Calculated properties

We ran PBEsol on a dilute Ir solute in Ti5Al2C3 MAX phase and found that its heat of solution of Ir on Al's site is -0.28 eV, its heat of solution of Ir on Al's site at saturation is 1.54 eV and its change of volume by one atom of Ir on Al's site is -4.3 Å³.